Calculated properties

Q: What does HSE06 on r2SCAN+rVV10 geometries give for P42/nmc-phase ZrO2 whose cation sites are 6.25% Ga and whose O sites are 1.56% vacant, the vacancies compensating the dopant (ε_xx = ε_yy = -1% referred to the polar phase's (001) plane, this phase's own lowest-energy orientation, one SQS realization, Zr30Ga2O63) (remark: the same calculation in r2SCAN+rVV10 missed its lab check)?
A: The energy relative to the polar Pca21 film is -0.9 meV per formula unit.

Task: estimate the DFT-LDA result for antipolar Pbca-ZrO2 with 6.25% of the host cations replaced by lanthanum and 1.56% of the oxygen sites left vacant to compensate (ε_xx = ε_yy = -2% referred to the polar phase's (111) plane, this phase's own lowest-energy orientation, one SQS realization, Zr30La2O63) (remark: not checked against measurements).
Answer: energy relative to the polar Pca21 film -3.8 meV per formula unit